Calculations on AuCoTi2 in No. 123 with LDA yield a magnetic moment per atom of 0.00 μB/atom. Calculations on Y3FeAl5 in P-62m with HSE06 (remark: not the ground state) yield a magnetic moment per atom of 0.31 μB/atom.